Calculated properties

Crystal	Symmetry	System	Method	Remark	Result
junction of two bcc Mo(001) electrodes separated by N at 6.7 atoms per nm²	-	written bottom/top, parallel close-packed rows	PBEsol + Landauer transport	the same calculation in r2SCAN missed its lab check on sharp joins of pure metals; an idealized interface	areal resistance 1.11 fΩ m²; mean electron reflection probability 58.7 %; ballistic Landauer conductance per unit area 0.5268 ×10¹⁵ S/m²
Cl-covered Si(001)-2×1	-	band of the symmetric Si-Cl stretch of Cl bonded to Si (mixed with the Ge-Si stretch of Si bonded to three Cl and Ge; one mode per cell) at the reacting site after the step SiCl2(g) + Cl* → SiCl3* (at a surface Ge atom next to Ge), 2.4 nm² cell	rev-vdW-DF2	not checked against measurements; the product may have lower forms	out-of-plane IR intensity per cell 18 km/mol
t-phase ZrO2 (space group P42/nmc) with 6.25 cation% Sn	-	film constrained in plane to the (111) net of the polar phase, biaxially strained by +2%, own lowest-energy orientation, alloy modeled by one Zr30Sn2O64 SQS	DFT-PBEsol	not checked against measurements; the tetragonal cell is distorted, and is tetragonal only on average	smallest pseudocubic lattice constant 5.102 angstrom; bpc (apc ≤ bpc ≤ cpc) 5.104 angstrom; length of the longest pseudocubic cell edge 5.239 angstrom
monoclinic ZrO2	-	complex of Mg substituting for Zr and Ge substituting for Zr, charge -2, atom: O with 1 Ge at 1.83 Å, 1 Mg at 2.12 Å and 1 Zr at 2.12 Å, 1.8 Å from the defect	r²SCAN ΔSCF	such values missed their lab check	O 1s XPS chemical shift vs. the equivalent site in the defect-free crystal -0.40 eV; ΔEB(O 1s) relative to the perfect-crystal O site average -0.63 eV; O 1s BE shift due to initial-state effects, relative to the same lattice site in the pristine bulk -0.58 eV; screening contribution to the O 1s binding-energy shift with respect to the corresponding site in the pristine crystal 0.18 eV
bare (0001)-oriented Ru	-	band of the C-C stretch of CH3 bonded to C (the 3rd highest in wavenumber of 4 such; one mode per cell) at the reacting site after the step SiH3(NiPr2) → SiH3* + NiPr2*, 1.0 nm² supercell	r²SCAN+rVV10	the product may have lower forms	average length of the bonds undergoing the stretching vibration 1.529 angstrom; k∥ (Cartesian, interatomic, along the bond) 16.1 eV/Å²; band composition (share of the assigned motion) 65 %
diamond-cubic Ge	-	complex of the F interstitial and the vacancy, most stable configuration of each charge state	DFT (r2SCAN)	-	relaxation volume of the defect with charge 0 -3.1 Å3; min. slope of formation energy vs. (001) biaxial tensile strain across orientational variants of the defect, charge 0 -16 meV/%; upper bound over defect orientations of the formation energy change per unit tensile biaxial strain in the (001) plane, defect charge 0 87 meV/%; lowest slope of formation energy vs. tensile strain among defect orientations, uniaxial stress along [110], charge 0 -37 meV/%; strain sensitivity of the defect formation energy under [110] uniaxial tensile stress, signed maximum over orientations (q = 0) 123 meV/%
Al4Sb3As	P-43m	interstitial C, an ordered alloy, with the pure elements as reservoirs	r²SCAN+rVV10 with HSE06 band edges	a lower state may be missing; not checked against measurements	formation energy with the Fermi level at midgap 3.89 eV; ground-state defect charge for EF − EV = Eg/2 0.00 e
gas-phase dissociative electron attachment e⁻ + Al(CH2Ph)Cl2 → Al(CH2Ph)Cl + Cl⁻	-	-	CCSD(T)//ωB97X-D3(BJ)	not checked against measurements	thermochemical threshold at 0 K 1.56 eV
clean Si0.5Ge0.5(100)-p(2×2) with asymmetric dimers after uptake of 9.8 Br/nm²	-	surface unit cell of 1.23 nm²	r²SCAN+rVV10	a rebuilt layer, which a real surface needn't reach; one random arrangement of the alloy	⟨q_Bader⟩ before modification, surface Si sites taking up 1 added Br 0.06 e; mean QTAIM (Bader) atomic charge of surface Si in the modified surface, 1 added Br attached 0.65 e
reaction ScCp2Cl* → ScCpCl* + (Cp)* on Al/Sc-terminated Al3Sc(111) precovered with 2.5 (Cp) per nm²	-	2.03 nm² surface supercell	harmonic transition-state theory on RPBE//rev-vdW-DF2	an adsorbed state may be short-lived; the path may rise further; a lower path may have been missed; only an estimate, as no saddle converged; may be too fast, as any rise to the separated fragments isn't counted; DFT didn't follow the whole path	log₁₀ of the forward rate constant kf (s⁻¹) at 200 °C -6.8; log₁₀ of the forward rate constant kf (s⁻¹) at 300 °C -3.3; log₁₀ of the forward rate constant kf (s⁻¹) at 400 °C -0.9
α-Al2O3	R-3c	Mg on Al's site next to Zn on Al's site, charge -1, spin 1/2, about C1 symmetry, nucleus: Zn with 6 O at 1.92 to 2.13 Å, part of the defect, 2.08 Å from the atom with the most spin	hybrid DFT (HSE06)	HSE06, which gave the structure, may spread the hole too far	⁶⁷Zn quadrupolar coupling constant CQ 26.7 MHz; η_EFG 0.14; local spin population from Voronoi analysis 0.098 electrons; PAW-sphere s spin population of the atom -0.013 electrons; local p-channel spin population (PAW-sphere projection) -0.015 electrons; Nd↑ − Nd↓ in the atom's PAW sphere 0.126 electrons
the aqueous cleavage of the Si-N bond of Si(NH2)F2-NHSiH3 (a cluster model of silicon nitride) by two HF	-	3 further explicit waters, etchant at 1 mol/L, its parts already together, associative path	r²SCAN-D4/SMD//B3LYP-D4	this method missed its lab check; no saddle was found, so a constrained structure stands in for it	ΔG‡ of TS4 (Si–N bond scission) measured from the separated reactants at 25 °C -69.1 kJ/mol
PtAl2	Fm-3m	suspended (110)-oriented film, 0.42 nm in thickness,, at 300 K, for charge transport in the [1-10] direction in a slab of 2 atomic planes	DFT (r2SCAN)	not checked against measurements	width-normalized ballistic conductance at ΔEF = -0.2 eV 4.86 G₀/nm; width-normalized ballistic conductance at ΔEF = -0.1 eV 4.58 G₀/nm; width-normalized ballistic conductance at ΔEF = +0.1 eV 5.42 G₀/nm; width-normalized ballistic conductance at ΔEF = +0.2 eV 4.68 G₀/nm
intermediate in the aqueous cleavage of the Si-Si bond of Si(SiH3)2F-SiH3 (a cluster model of silicon) by HF2⁻ with NH4⁺	-	3 further explicit waters, etchant at 1 mol/L, its parts already together, associative path; at this point: adduct	B3LYP-D4/C-PCM	-	length of the Si–Si bond to the leaving group 2.342 angstrom
aqueous [Hf(C4H4O5)(H2O)5]²⁺	-	dodecahedral, singlet, ligand bound by 1 alcohol O and 2 carboxyl O, protonated at carboxyl O; ligand, in any protonation state: L-malate	ωB97M-V/SMD//B3LYP-D4 with 12 explicit outer waters	-	net IAO charge on the outer-sphere waters 0.67 e
GaAlAs2 (P-4m2) with Se on 3.12% of the As sites (6.8×10²⁰ cm⁻³)	-	ordered alloy, periodic array of neutral dopants, at the undoped r2SCAN lattice, no spin-orbit coupling	TASK on r²SCAN geometries	not checked against measurements	ΔEC on doping, lowest sublevel of the split edge -0.142 eV; spectral weight of the lowest CBM-derived level 43 %; conduction band edge shift ΔEc on doping (second-lowest split level) -0.053 eV; spectral weight of the second-lowest level of the split conduction band edge 49 %
clean diamond(001)-(2×1) surface	-	neutral P atom on C's site, surface cell area 1.01 nm²	r²SCAN+rVV10	a carrier lies partly on the slab's underside; includes a rearrangement of the surface; the reference's carrier lies at the surface, so it depends on that one's depth	top-layer P Bader charge 1.49 e
In2O3 with an amorphous structure	-	O atom (neighbours In at 2.15 Å (which has 5 O), In at 2.16 Å (5 O), In at 2.27 Å (4 O), In at 2.33 Å (6 O); 2.94 Å from the defect) at an O vacancy (charge 0; the missing O was bonded to 3 In; nearest metals In at 1.9 Å, In at 2.0 Å, In at 2.3 Å, In at 2.5 Å and In at 3.4 Å)	r²SCAN with half a core hole	such values missed their lab check; a learned potential made the glass; it may ionize in a larger cell; includes a lasting rearrangement of the glass	O K-edge absorption onset shift relative to the same atom without the defect 0.15 eV; centre-of-gravity shift of the O K-edge absorption spectrum with respect to the same atom in the defect-free cell -0.15 eV
Ni2Si	Pnma	W substituting for Ni, lowest-energy inequivalent site	PBEsol on r²SCAN geometries	not checked against measurements	heat of solution of tungsten (references: bulk W and bulk Ni) 1.61 eV
bare GaAs(111)A-(2×2)	-	reaction Sb2(g) → Sb2* (adsorption of a growth species), surface cell area 1.66 nm²	ωB97M-V//r²SCAN+rVV10	not checked against measurements; its electronic state is in doubt	adsorption energy E_ads (negative if bound) -1.33 eV
the aqueous cleavage of the B-O bond of BF2-OSi(OH)3 (a cluster model of borosilicate glass) by HF with H3PO4	-	3 further explicit waters, etchant at 1 mol/L, its parts already together, associative path	r²SCAN-D4/SMD//B3LYP-D4	this method missed its lab check; rough, as its top isn't a saddle	Gibbs free energy of activation ΔG‡ at 25 °C for the greatest climb from the reactants or any previously reached minimum 86.1 kJ/mol; log10 k (Eyring, per bond, k in s⁻¹, 25 °C, 1 M preassociated etchant) -2.3
reaction Ru(dmbd)(CO)3* → Ru(CH3C(CH)C(CH2)CH3)(CO)3* + H* on Al/Ru-terminated RuAl(110)	-	dmbd: 2,3-dimethylbutadiene	harmonic transition-state theory on rev-vdW-DF2	this method missed its lab check on barriers	log₁₀ of the forward rate constant kf (s⁻¹) at 200 °C 11.6; log₁₀ of the forward rate constant kf (s⁻¹) at 300 °C 11.9; log₁₀ of the forward rate constant kf (s⁻¹) at 400 °C 12.1; log10 of the reverse rate constant in s⁻¹ at 300 °C, per site at unit coverages 1.5; log10 of the reactive sticking coefficient at 300 °C 0.0
single Cs atom on free-standing ML 1H-MoTe2 with one empty Te column	-	-	r²SCAN+rVV10	this method missed its lab check	adsorption energy at the most stable site, relative to the isolated atom (positive = bound) 2.75 eV; energy of the transition state for crossing the sheet, with the free atom as zero -0.63 eV; energy change on moving one Cs atom from the bulk to its most stable site -1.97 eV; relative energy of the pass-through transition state (zero: Cs atom in its bulk) 0.15 eV; energy at the most stable site relative to an adatom on the pristine sheet -1.03 eV; energy at the top of the pass-through path measured from the adatom state on the pristine monolayer 1.09 eV
InGaZnO4	P2/m	complex of W substituting for In and Mg substituting for Zn, Ga/Zn row ordering, q = +2, S = 1/2, In site (6 × O, mean distance 2.19 Å), ~C1 symmetry	DD-PBE0 on HSE06 geometries	sensitive to the k-mesh	sum of Ga atomic spin populations 0.01 electrons; sum of In atomic spin populations 0.03 electrons; sum of Mg atomic spin populations 0.00 electrons; sum of O atomic spin populations 0.19 electrons; sum of W atomic spin populations 0.76 electrons; sum of Zn atomic spin populations 0.00 electrons